DFT results

* OH/H-terminated Si(100)-(2×1) (one of each per dimer, all OH on the same side of the dimer row), C atom (in C6H19AlN3; bonded to 3 H and N; C-N 1.48 Å; one of 2 alike) of reacted Al(NMe2)3 (turned into C6H19AlN3 (with H from the slab, on O)), at a coverage of 0.85/nm²: r2SCAN on r2SCAN+rVV10 geometries (remark: the surface is metastable, as it has a lower form; other products may be lower) Bader charge on C in the ground state 0.31 e, Bader charge on C in the core-hole state, including the charge of the hole -0.81 e, number of electrons gained by the adsorbate on core-hole formation from Bader analysis, which overestimates the charge transfer 0.08, range (max − min) of C 1s shifts over like atoms in the initial-state approximation 0.31 eV
* clean Ir(111), C atom (in C5H4; bonded to H and 2 C, and to Ir of the surface; C-C 1.48 to 1.49 Å, C-surface Ir 2.08 Å; one of 2 alike) of the adsorbed product of the step C5H5* → C5H4* + H* (earlier: Cp is adsorbed alone), at a coverage of 0.98/nm²: r2SCAN on r2SCAN+rVV10 geometries (remark: the product may have lower forms) Bader charge on C in the ground state -0.10 e, Bader charge on C in the core-hole state, including the charge of the hole -1.11 e, number of electrons gained by the adsorbate on core-hole formation from Bader analysis, which overestimates the charge transfer 0.91, range (max − min) of C 1s shifts over like atoms in the initial-state approximation 0.06 eV
* Ru(0001), with a quarter layer of O in hcp hollows (2×2), C atom (bonded to H and 2 C, and to O of the surface) of intact adsorbed CpH, coverage 0.99 per nm²: r2SCAN on r2SCAN+rVV10 geometries (remark: a bond of the surface opens) Bader charge on C in the ground state 0.50 e, Bader charge on C in the core-hole state, including the charge of the hole -0.55 e, number of electrons gained by the adsorbate on core-hole formation from Bader analysis, which overestimates the charge transfer 1.01
* TaN (P-62m), V_Ta–C complex, energetically preferred inequivalent Ta site, 1-fold N coordination of C, host N moved off the lattice sites: r2SCAN meta-GGA net Bader charge of carbon -0.48 e, volume of the C atom's Bader basin 9.1 Å³
* 4H-SiC (P63mc), Ge on Si's site next to interstitial F, 4H polytype, charge -1, on the Si site with 4 C at 1.88 to 1.89 Å: r2SCAN meta-GGA q_Bader(C) averaged over 2 atoms 1.7 Å from the defect center -2.40 e, q_Bader(Si) averaged over 2 atoms 2.2 Å from the defect center 2.79 e, Bader partial charge q on one carbon atom lying 2.5 Å from the defect center -2.73 e, q_Bader(Si) averaged over 2 atoms 2.6 Å from the defect center 2.75 e, Bader partial charge q on one carbon atom lying 2.7 Å from the defect center -2.47 e, Bader partial charge q on one carbon atom lying 2.8 Å from the defect center -2.70 e
* α-cristobalite SiO2(101) slab with single (Q3) silanols at a coverage of 4.9 nm⁻², C atom (in a molecule with no bond to the surface; bonded to 3 H and N; one of 6 alike) of intact adsorbed ZrCp(NMe2)3, at a coverage of 0.61/nm²: r2SCAN on r2SCAN+rVV10 geometries (remark: at best metastable, as a reacted form is lower) Bader charge on C in the ground state 0.33 e, Bader charge on C in the core-hole state, including the charge of the hole -0.77 e, number of electrons gained by the adsorbate on core-hole formation from Bader analysis, which overestimates the charge transfer 0.06, range (max − min) of C 1s shifts over like atoms in the initial-state approximation 0.66 eV
* clean β-Si3N4(0001) surface, C atom (bonded to H and 2 C, and to Si of the surface) of intact adsorbed hexafluoroacetylacetone (enol), at a coverage of 0.67/nm²: r2SCAN on r2SCAN+rVV10 geometries (remark: the surface is metastable, as it has a lower form; at best metastable, as a reacted form is lower) Bader charge on C in the ground state -0.66 e, Bader charge on C in the core-hole state, including the charge of the hole -1.25 e, number of electrons gained by the adsorbate on core-hole formation from Bader analysis, which overestimates the charge transfer 0.45
* pristine (001) facet of C54-type TiSi2, C atom (bonded to O and Mo, and to 2 Si and Ti of the surface; one of 2 alike) of intact adsorbed Mo(CO)6, at a coverage of 0.64/nm²: r2SCAN on r2SCAN+rVV10 geometries (remark: the thin slab distorts; the surface is metastable, as it has a lower form; at best metastable, as a reacted form is lower) Bader charge on C in the ground state -1.06 e, Bader charge on C in the core-hole state, including the charge of the hole -1.25 e, number of electrons gained by the adsorbate on core-hole formation from Bader analysis, which overestimates the charge transfer 0.85
* baddeleyite (ZrO2), C-on-O substitution neighboring a N-on-O substitution, charge +3, on the O site with 3 Zr at 2.05 to 2.16 Å, atom: C with 1 N at 1.18 Å and 2 Zr at 2.45 to 2.49 Å, part of the defect: r2SCAN meta-GGA ground-state Bader charge of C 0.70 e
* bare (1-102) surface of α-Al2O3, C atom (in C3H9Si; bonded to 3 H and Si; one of 3 alike) of reacted SiMe3Cl (split into C3H9Si (on O) and Cl (on Al)), at a coverage of 0.82/nm²: r2SCAN on r2SCAN+rVV10 geometries (remark: other products may be lower) Bader charge on C in the ground state -0.70 e, Bader charge on C in the core-hole state, including the charge of the hole -1.42 e, number of electrons gained by the adsorbate on core-hole formation from Bader analysis, which overestimates the charge transfer 0.11, range (max − min) of C 1s shifts over like atoms in the initial-state approximation 0.26 eV
* bare Ge(100), with buckled dimers (p(2×2)), C atom (bonded to 3 H and C; one of 4 alike) of intact adsorbed SiH3(NiPr2), coverage 0.78 per nm²: r2SCAN on r2SCAN+rVV10 geometries Bader charge on C in the ground state 0.02 e, Bader charge on C in the core-hole state, including the charge of the hole -1.09 e, number of electrons gained by the adsorbate on core-hole formation from Bader analysis, which overestimates the charge transfer 0.15, range (max − min) of C 1s shifts over like atoms in the initial-state approximation 0.16 eV
* clean rutile TiO2(110), C atom (in C2H3O2; bonded to 2 O and C) of reacted acetic acid (split into C2H3O2 (on Ti) and H (on O)), at a coverage of 0.87/nm²: r2SCAN on r2SCAN+rVV10 geometries (remark: other products may be lower; less sure, as electrons probably drifted into a level that the hole pulls down) Bader charge on C in the core-hole state, including the charge of the hole 0.47 e, number of electrons gained by the adsorbate on core-hole formation from Bader analysis, which overestimates the charge transfer 0.33
* bare Al(111), C atom (in C6MoO5; bonded to O and Mo; one of 5 alike) of reacted Mo(CO)6 (split into C6MoO5 (on Al) and O (on Al)), coverage 0.91 per nm²: r2SCAN on r2SCAN+rVV10 geometries (remark: other products may be lower) Bader charge on C in the ground state 0.86 e, Bader charge on C in the core-hole state, including the charge of the hole 0.22 e, number of electrons gained by the adsorbate on core-hole formation from Bader analysis, which overestimates the charge transfer 0.79, range (max − min) of C 1s shifts over like atoms in the initial-state approximation 0.48 eV
* hydroxylated wurtzite ZnO(10-10), with 3.0 terminal OH, 3.0 bridging OH and 3.0 H2O per nm², C atom (in C9H21O3Ti; bonded to 3 H and C; one of 6 alike) of the adsorbed product of the step O-H* + Ti(OiPr)4 → O-Ti(OiPr)3* + iPrOH, coverage 0.75 per nm²: r2SCAN on r2SCAN+rVV10 geometries (remark: the product may have lower forms) Bader charge on C in the ground state 0.03 e, Bader charge on C in the core-hole state, including the charge of the hole -1.09 e, number of electrons gained by the adsorbate on core-hole formation from Bader analysis, which overestimates the charge transfer 0.13, range (max − min) of C 1s shifts over like atoms in the initial-state approximation 0.24 eV
* bare (110) face of RuAl, C atom (bonded to H, 2 C and Mg; one of 2 alike) of intact adsorbed MgCp2, at a coverage of 1.00/nm²: r2SCAN on r2SCAN+rVV10 geometries (remark: partly dissociated, with a bond stretched by over 18%; at best metastable, as a reacted form is lower) Bader charge on C in the ground state -0.27 e, Bader charge on C in the core-hole state, including the charge of the hole -1.36 e, number of electrons gained by the adsorbate on core-hole formation from Bader analysis, which overestimates the charge transfer 0.67
* hydroxylated monoclinic HfO2(001), with 7.6 bridging OH per nm², C atom (in CHO2; bonded to H and 2 O) of reacted HCOOH (split into CHO2 (on Hf) and H (on O)), coverage 0.95 per nm²: r2SCAN on r2SCAN+rVV10 geometries (remark: other products may be lower; less sure, as electrons probably drifted into a level that the hole pulls down) Bader charge on C in the core-hole state, including the charge of the hole 0.53 e, number of electrons gained by the adsorbate on core-hole formation from Bader analysis, which overestimates the charge transfer 0.23
* bare Cu(111), C atom (in C4O4W; bonded to O and W, and to Cu of the surface; one of 2 alike) of the adsorbed product of the step W(CO)5* → W(CO)4* + CO* (earlier: W(CO)6 dissociates at its bond to CO), coverage 1.14 per nm²: r2SCAN on r2SCAN+rVV10 geometries (remark: the product may have lower forms) Bader charge on C in the ground state 0.75 e, Bader charge on C in the core-hole state, including the charge of the hole 0.10 e, number of electrons gained by the adsorbate on core-hole formation from Bader analysis, which overestimates the charge transfer 0.92
* Si0.5Ge0.5(100), with OH on each dimer's Si and H on its Ge, on alternate sides of the row, C atom (in C5H13AlO; bonded to 3 H and C; one of 2 alike) of reacted AlMe2(OiPr) (turned into C5H14AlO2 (with OH from the slab, on Si)), coverage 0.82 per nm²: r2SCAN on r2SCAN+rVV10 geometries (remark: one random arrangement of the alloy; other products may be lower) Bader charge on C in the ground state 0.03 e, Bader charge on C in the core-hole state, including the charge of the hole -1.12 e, number of electrons gained by the adsorbate on core-hole formation from Bader analysis, which overestimates the charge transfer 0.13, range (max − min) of C 1s shifts over like atoms in the initial-state approximation 0.05 eV
* bare CoSi2(111) slab whose topmost trilayer is Si–Co–Si, C atom (bonded to 3 H and N; C-N 1.44 Å) of intact adsorbed Al(NMe2)3, at a coverage of 0.91/nm²: r2SCAN on r2SCAN+rVV10 geometries Bader charge on C in the ground state 0.40 e
* clean Co(0001), C atom (bonded to 4 C) of intact adsorbed tBuCOOH, at a coverage of 1.19/nm²: r2SCAN on r2SCAN+rVV10 geometries Bader charge on C in the ground state 0.11 e
* Pt(111)-(2×2) with 0.25 ML of O in fcc sites, C atom (in C8H10O2Ru; bonded to O and Ru, and to Pt of the surface; one of 2 alike) of the adsorbed product of the step Ru(dmbd)(CO)3 → Ru(dmbd)(CO)2* + CO* (dmbd = 2,3-dimethylbutadiene), at a coverage of 0.94/nm²: r2SCAN on r2SCAN+rVV10 geometries (remark: the program warned about the relaxation's electronic state; the product may have lower forms) Bader charge on C in the ground state 0.91 e, Bader charge on C in the core-hole state, including the charge of the hole 0.21 e, number of electrons gained by the adsorbate on core-hole formation from Bader analysis, which overestimates the charge transfer 1.00, range (max − min) of C 1s shifts over like atoms in the initial-state approximation 0.35 eV
* clean W(110), C atom (bonded to 3 H and C; one of 2 alike) of intact adsorbed SiMe3(NEt2), at a coverage of 0.88/nm²: r2SCAN on r2SCAN+rVV10 geometries Bader charge on C in the ground state 0.00 e
* clean Ta(110), C atom (in C3H9Si; bonded to 3 H and Si) of reacted SiHMe3 (split into C3H9Si (on Ta) and H (on Ta)), at a coverage of 0.81/nm²: r2SCAN on r2SCAN+rVV10 geometries (remark: other products may be lower) Bader charge on C in the ground state -0.74 e, Bader charge on C in the core-hole state, including the charge of the hole -1.41 e, number of electrons gained by the adsorbate on core-hole formation from Bader analysis, which overestimates the charge transfer 0.53
* bare (10-10) face of GaN, C atom (bonded to O and 2 C) of intact adsorbed hexafluoroacetylacetone (enol), at a coverage of 1.01/nm²: r2SCAN on r2SCAN+rVV10 geometries (remark: at best metastable, as a reacted form is lower) Bader charge on C in the ground state 0.80 e
* hydroxylated β-Ga2O3(010), with 5.8 terminal OH and 5.8 bridging OH per nm², C atom (in C2H6GaO; bonded to 3 H and O) of the adsorbed product of the step O-GaMe2* + N2O → O-GaMe(OMe)* + N2 (earlier: GaMe3 binds at O-H and loses Me as CH4), coverage 0.73 per nm²: r2SCAN on r2SCAN+rVV10 geometries (remark: the product may have lower forms) Bader charge on C in the ground state 0.45 e, Bader charge on C in the core-hole state, including the charge of the hole -0.63 e, number of electrons gained by the adsorbate on core-hole formation from Bader analysis, which overestimates the charge transfer 0.16